Simulation summary

At the r2SCAN-D4//ωB97X-D3(BJ) level, the gas-phase dissociation SiF4(thf) → SiF3(thf) + F (thf: tetrahydrofuran) (remark: not checked against measurements) shows a bond dissociation energy at 0 K of 6.70 eV. At the r2SCAN-D4//ωB97X-D3(BJ) level, the gas-phase dissociation HfCl3(NHtBu) → HfCl2(NHtBu) + Cl (remark: not checked against measurements) shows a bond dissociation energy at 0 K of 5.30 eV. According to ωB97M-V//ωB97X-D3(BJ), the gas-phase dissociation InMe3 → InMe2 + CH3 (remark: not checked against measurements) has a bond dissociation energy at 0 K of 2.73 eV. According to B2GP-PLYP-D3(BJ)//ωB97X-D3(BJ), the gas-phase dissociation FeCl(CO) → Fe(CO) + Cl (remark: not checked against measurements; spin-contaminated; a ground state's spin is unsure) has a bond dissociation energy at 0 K of 4.40 eV. According to r2SCAN-D4//ωB97X-D3(BJ), the gas-phase dissociation SiHMeCl → SiHMe + Cl (remark: not checked against measurements) has a bond dissociation energy at 0 K of 4.09 eV. At the B2GP-PLYP-D3(BJ)//ωB97X-D3(BJ) level, the gas-phase dissociation AlH(OMe) → AlH + OCH3 (remark: not checked against measurements) shows a bond dissociation energy at 0 K of 3.50 eV. At the PBE0-D3(BJ)//ωB97X-D3(BJ) level, the reaction TaO(NH2)2(g) → Ta(NH2)2(g) + O(g) (remark: not checked against measurements) shows a bond dissociation energy at 0 K of 8.20 eV. According to r2SCAN-D4//ωB97X-D3(BJ), the gas-phase dissociation Ti(MeCp)F3 → Ti(MeCp)F2 + F (remark: not checked against measurements) has a bond dissociation energy at 0 K of 5.66 eV. At the ωB97M-V//ωB97X-D3(BJ) level, the gas-phase dissociation SnMe(NH2)3 → SnMe(NH2)2 + NH2 (remark: not checked against measurements) shows a bond dissociation energy at 0 K of 3.18 eV. According to PBE0-D3(BJ)//ωB97X-D3(BJ), the gas-phase dissociation Cu(CNMe) → Cu + CNMe (CNMe: methyl isocyanide) (remark: not checked against measurements) has a bond dissociation energy at 0 K of 0.75 eV. According to ωB97M-V//ωB97X-D3(BJ), the gas-phase dissociation SiMe2(SiH3) → SiMe(SiH3) + CH3 (remark: not checked against measurements) has a bond dissociation energy at 0 K of 2.75 eV. According to ωB97M-V//ωB97X-D3(BJ), the reaction CF3SF5(g) → SF4CF3(g) + F(g) (parent molecule: trifluoromethylsulfur pentafluoride) (remark: not checked against measurements) has a bond dissociation energy at 0 K of 4.35 eV. According to PBE0-D3(BJ)//ωB97X-D3(BJ), the reaction CH2=CF(g) → C2HF(g) + H(g) (parent molecule: 1-fluorovinyl radical) (remark: not checked against measurements) has a bond dissociation energy at 0 K of 2.32 eV. According to PBE0-D3(BJ)//ωB97X-D3(BJ), the gas-phase dissociation Si(GeH3)(OMe)3 → Si(GeH3)(OMe)2 + OCH3 (remark: not checked against measurements) has a bond dissociation energy at 0 K of 4.74 eV. According to CCSD(T)//ωB97X-D3(BJ), the gas-phase dissociation Al(iBu)Cl2 → Al(iBu)Cl + Cl (remark: not checked against measurements) has a bond dissociation energy at 0 K of 5.10 eV. According to ωB97M-V//ωB97X-D3(BJ), the gas-phase dissociation Se(OH)(OEt) → Se(OH) + OEt (remark: not checked against measurements; a structure keeps a stray imaginary mode) has a bond dissociation energy at 0 K of 2.35 eV.